Calculated properties

1. methylated amorphous SiO$_{2}$ as a model for SiOCH, with 2.8 Si–CH$_{3}$ nm⁻² and 1.4 OH nm⁻², reaction O-H* + Si3H8 → O-SiH(SiH3)2* + H2, 1.45 nm² surface unit cell, gas-phase pressure of 10 Pa: transition-state theory on optB88-vdW//r2SCAN+rVV10 (remark: not checked against measurements; one patch of a glass that a learned potential made; the slab may have a lower form) log10[k$_{des}$(product) (s⁻¹)] at 250 °C 12.5